DFT results

r2SCAN gives PtNiSrGe2 (space group I-4m2, No. 119) an unscreened plasma frequency of 5.06 eV, an rms band velocity at the Fermi level of 5.65 ×10⁵ m/s, an electrical resistivity times electron MFP of 11.2 ×10⁻¹⁶ Ω m², a lowest plasma frequency ω_p of 4.86 eV, a maximum Drude plasma frequency of 5.16 eV and a ρ × λ (best axis) of 10.1 ×10⁻¹⁶ Ω m². r2SCAN predicts that Mo2Ni6Ir (space group Fmmm) has an unscreened plasma frequency of 4.72 eV, an rms band velocity at the Fermi level of 3.23 ×10⁵ m/s, an electrical resistivity times electron MFP of 8.05 ×10⁻¹⁶ Ω m², a lowest plasma frequency ω_p of 4.27 eV, a maximum Drude plasma frequency of 4.97 eV and a ρ × λ (best axis) of 7.13 ×10⁻¹⁶ Ω m². r2SCAN predicts that AlFe8Nb3 (space group R3m, No. 160) has an unscreened plasma frequency of 2.58 eV, an rms band velocity at the Fermi level of 2.18 ×10⁵ m/s, an electrical resistivity times electron MFP of 17.6 ×10⁻¹⁶ Ω m², a lowest plasma frequency ω_p of 2.41 eV, a maximum Drude plasma frequency of 2.67 eV and a ρ × λ (best axis) of 16.1 ×10⁻¹⁶ Ω m². r2SCAN predicts that WV3 (space group Fm-3m, No. 225) has an unscreened plasma frequency of 5.24 eV, an rms band velocity at the Fermi level of 3.49 ×10⁵ m/s and an electrical resistivity times electron MFP of 7.08 ×10⁻¹⁶ Ω m². r2SCAN gives Pd5CoFe2 (space group Pbam, No. 55) an unscreened plasma frequency of 5.04 eV, an rms band velocity at the Fermi level of 5.45 ×10⁵ m/s, an electrical resistivity times electron MFP of 13.8 ×10⁻¹⁶ Ω m², a lowest plasma frequency ω_p of 4.75 eV, a maximum Drude plasma frequency of 5.32 eV and a ρ × λ (best axis) of 12.5 ×10⁻¹⁶ Ω m². r2SCAN predicts that Ga2Ni4La2Sr (space group C2/m, No. 12) has an unscreened plasma frequency of 3.10 eV, an rms band velocity at the Fermi level of 3.52 ×10⁵ m/s, an electrical resistivity times electron MFP of 19.4 ×10⁻¹⁶ Ω m², a lowest plasma frequency ω_p of 2.42 eV, a maximum Drude plasma frequency of 3.90 eV and a ρ × λ (best axis) of 13.2 ×10⁻¹⁶ Ω m². r2SCAN gives RhCa2SrBa (space group P4/mmm, No. 123) an unscreened plasma frequency of 2.53 eV, an rms band velocity at the Fermi level of 4.11 ×10⁵ m/s, an electrical resistivity times electron MFP of 33.7 ×10⁻¹⁶ Ω m², a lowest plasma frequency ω_p of 2.44 eV, a maximum Drude plasma frequency of 2.57 eV and a ρ × λ (best axis) of 32.9 ×10⁻¹⁶ Ω m². r2SCAN predicts that Zn2ScY (space group Fm-3m, No. 225) has an unscreened plasma frequency of 4.20 eV, an rms band velocity at the Fermi level of 4.08 ×10⁵ m/s and an electrical resistivity times electron MFP of 12.2 ×10⁻¹⁶ Ω m². r2SCAN predicts that Pt3MnCa2Ge4 (space group P-4m2, No. 115) has an unscreened plasma frequency of 4.42 eV, an rms band velocity at the Fermi level of 5.84 ×10⁵ m/s, an electrical resistivity times electron MFP of 15.3 ×10⁻¹⁶ Ω m², a lowest plasma frequency ω_p of 2.47 eV, a maximum Drude plasma frequency of 5.12 eV and a ρ × λ (best axis) of 11.5 ×10⁻¹⁶ Ω m². r2SCAN gives Pt3Ni (space group R-3m, No. 166) an unscreened plasma frequency of 7.11 eV, an rms band velocity at the Fermi level of 5.99 ×10⁵ m/s, an electrical resistivity times electron MFP of 6.73 ×10⁻¹⁶ Ω m², a lowest plasma frequency ω_p of 4.31 eV, a maximum Drude plasma frequency of 8.16 eV and a ρ × λ (best axis) of 5.22 ×10⁻¹⁶ Ω m². r2SCAN gives ZnPt3Mg2 (space group P-3m1, No. 164) an unscreened plasma frequency of 6.87 eV, an rms band velocity at the Fermi level of 7.60 ×10⁵ m/s, an electrical resistivity times electron MFP of 8.88 ×10⁻¹⁶ Ω m², a lowest plasma frequency ω_p of 6.80 eV, a maximum Drude plasma frequency of 6.91 eV and a ρ × λ (best axis) of 8.78 ×10⁻¹⁶ Ω m². r2SCAN gives Cu2RhLa (space group Pmmn, No. 59) an unscreened plasma frequency of 4.06 eV, an rms band velocity at the Fermi level of 5.10 ×10⁵ m/s, an electrical resistivity times electron MFP of 16.1 ×10⁻¹⁶ Ω m², a lowest plasma frequency ω_p of 3.99 eV, a maximum Drude plasma frequency of 4.11 eV and a ρ × λ (best axis) of 15.8 ×10⁻¹⁶ Ω m². r2SCAN predicts that Pd2Rh2Ru (space group P-3m1, No. 164) has an unscreened plasma frequency of 6.71 eV, an rms band velocity at the Fermi level of 4.75 ×10⁵ m/s, an electrical resistivity times electron MFP of 5.64 ×10⁻¹⁶ Ω m², a lowest plasma frequency ω_p of 4.40 eV, a maximum Drude plasma frequency of 7.61 eV and a ρ × λ (best axis) of 4.36 ×10⁻¹⁶ Ω m². r2SCAN gives Mn3CrSc2 (space group C2, No. 5) an unscreened plasma frequency of 1.27 eV, an rms band velocity at the Fermi level of 1.16 ×10⁵ m/s, an electrical resistivity times electron MFP of 38.8 ×10⁻¹⁶ Ω m², a lowest plasma frequency ω_p of 1.14 eV, a maximum Drude plasma frequency of 1.35 eV and a ρ × λ (best axis) of 35.2 ×10⁻¹⁶ Ω m². r2SCAN predicts that La2In3Ge3 (space group Pmmm) has an unscreened plasma frequency of 5.99 eV, an rms band velocity at the Fermi level of 8.30 ×10⁵ m/s, an electrical resistivity times electron MFP of 12.2 ×10⁻¹⁶ Ω m², a lowest plasma frequency ω_p of 5.93 eV, a maximum Drude plasma frequency of 6.11 eV and a ρ × λ (best axis) of 11.6 ×10⁻¹⁶ Ω m². r2SCAN gives AlMoZr (space group Imma, No. 74) an unscreened plasma frequency of 4.23 eV, an rms band velocity at the Fermi level of 3.85 ×10⁵ m/s, an electrical resistivity times electron MFP of 11.6 ×10⁻¹⁶ Ω m², a lowest plasma frequency ω_p of 4.02 eV, a maximum Drude plasma frequency of 4.38 eV and a ρ × λ (best axis) of 11.4 ×10⁻¹⁶ Ω m².